polar orthorhombic (Pca21) HfO2 with Ca on 6.25% of the cation sites and Nb on 12.5% of the cation sites, stress-free, one quasi-random Hf26Nb4Ca2O64 cell by HSE06 (remark: not checked against measurements) → ⟨ε$_{∞}$⟩ 4.53
tetragonal (P42/nmc) Hf$_{0.5}$Zr$_{0.5}$O$_{2}$ co-doped with Gd on 6.25% and Ti on 3.12% of the cation sites, with compensating vacancies on 1.56% of the O sites, stress-free, one quasi-random Zr15Hf14Gd2TiO63 cell by r2SCAN+rVV10 (remark: not checked against measurements) → ⟨ε$_{∞}$⟩ 4.92
monoclinic Hf$_{0.5}$Zr$_{0.5}$O$_{2}$ of space group P21/c doped with Y at a 3.12% cation-site fraction and F at a 1.56% anion-site fraction, stress-free, one quasi-random Zr16Hf15YO63F cell by LDA (remark: not checked against measurements) → ⟨ε$_{∞}$⟩ 5.08
tetragonal (P42/nmc) Hf$_{0.5}$Zr$_{0.5}$O$_{2}$ co-doped with 12.5 at.% La and 6.25 at.% Mo (cation basis), stress-free, one quasi-random Hf13Zr13La4Mo2O64 cell by PBEsol (remark: not checked against measurements; the tetragonal cell is distorted, and is tetragonal only on average) → ⟨ε$_{∞}$⟩ 5.40
polar orthorhombic (Pca21) HfO2 with Y on 3.12% of the cation sites and F on 1.56% of the anion sites, stress-free, one quasi-random Hf31YO63F cell by r2SCAN+rVV10 (remark: not checked against measurements) → ⟨ε$_{∞}$⟩ 4.68
tetragonal (P42/nmc) Hf0.5Zr0.5O2 with Al on 6.25% of the cation sites, Ti on 3.12% of the cation sites and compensating vacancies on 1.56% of the O sites, stress-free, one quasi-random Zr15Hf14Al2TiO63 cell by HSE06 (remark: not checked against measurements; the tetragonal cell is distorted, and is tetragonal only on average) → ⟨ε$_{∞}$⟩ 4.48